[PET-MAD-S 1.6 (machine-learned potential)] Sn2Lu [Cmcm, orthorhombic]: volume = 24.8 Å³ per atom
[BEEF-vdW] W3Mg4TeO16 [C2, monoclinic] (remark: doubtful): directionally averaged hole effective mass (harmonic mean) = 5.149 m0
[rVV10] ordered Hf0.5Zr0.25Ti0.25Se2 [C2/m, monoclinic], vanadium replacing Hf, 1 of 8 replaced (remark: doubtful: the moment doesn't fit the electron count, so bands are partly filled on this k-mesh): total spin magnetic moment of the cell = 1.75 μB, max. atomic spin moment ms = 1.472 μB
[HSE06] thortveitite (Sc2Si2O7), Cr replacing Sc (Cr_{Sc}), 1 of 8 replaced: computed largest Eg near the Fermi energy = 5.267 eV, computed occupied-unoccupied gap = 5.267 eV, total spin magnetic moment of the cell = 3 μB, max. atomic spin moment ms = 2.641 μB
[HSE06] ordered Ta0.375Nb0.625P [P1, triclinic], neutral Nb-on-Ta antisite (Nb_{Ta}) (site 2 of 2), 32-atom cell, μi = μi(pure element) (remark: doubtful: it includes the strain energy of another functional's geometry): energy of formation = -0.15 eV
[HSE06] In2Cu7FeMg2 [Pm, monoclinic], dopants far apart (remark: doubtful: it includes the strain energy of another functional's geometry): energy of the pair relative to the two isolated defects = -0.006 eV
[HSE06] eulytite-type Bi4Ge3O12, Na replacing Bi (Na_{Bi}), 1 of 8 replaced: computed largest Eg near the Fermi energy = 2.661 eV, computed occupied-unoccupied gap = 2.089 eV; vs lab value: undoped Bi4Ge3O12 (eulytite, I-43d): band gap 4.1 eV (298 K, approximate)
[MACE-MPA-0 (machine-learned potential)] Ni4AuGa3 [P4/mmm], neutral Au-on-Ni antisite, 32-atom cell, from the pure elements: energy of formation = 1.03 eV